crystal  symmetry  functional  result
Ga4SiO8  C2/m  r²SCAN  first-step mass gain due to Ni uptake 114.7 %
Amm2 potassium niobate (010)/Fd-3m silicon(100), lattice match 4  -  r2SCAN+rVV10  interface separation energy 1.36 J/m²; shortest film–substrate distance 1.68 angstrom